Simulation summary

BaSbBr in Pnma by hybrid DFT (HSE06) → theoretical band gap 1.2 eV
AgRb in Pm-3m by DFT (r2SCAN) → volume 38 Å³/atom
IrTiP in Pnma, without spin polarization by DFT (r2SCAN) → shear modulus 110 GPa, Young's modulus 287 GPa
ZnBeMn2Ti2 in C2/m by DFT (r2SCAN) → largest atomic moment 3.19 μB, magnetisation 0.49 T, size of the spin polarisation at Fermi level 8 %
Fe(OH)3·H2O in Pc, double counting: following, kelvin: 600 by PBEsol+DMFT at 600 K, paramagnetic → paramagnet's gap by DMFT 4.5 eV, paramagnet's largest lasting local moment along one axis by DMFT 4.7 μB, largest instantaneous local moment along one axis by DMFT 4.76 μB
NaBF4 in F-43m by DFT (PBE) → density 1.99 g/cm³, cohesive energy 4.83 eV/atom [experiment: NaBF4 (phase not stated): density = 2.47 g/cm³ (298 K, orthorhombic crystals)]
PbPtCs in F-43m by DFT (r2SCAN) → theoretical least direct gap 0.82 eV
Fe8Pt in R-3 by DFT (r2SCAN) → density 9.71 g/cm³, energy above competing phases -12 meV/atom, cohesive energy 4.90 eV/atom, states at Fermi level 0.49 per eV per atom
Mn8Rh in I4/mmm by DFT (r2SCAN) → density 6.98 g/cm³
LaOBr in P4/nmm by r2SCAN+rVV10 → shear modulus 35 GPa, Young's modulus 87 GPa
Cd2SiS4 in P-42m by DFT (r2SCAN) → magnetic moment 0.0 μB/atom
Be2BF7 in C2 by DFT (r2SCAN) → volume 13 Å³/atom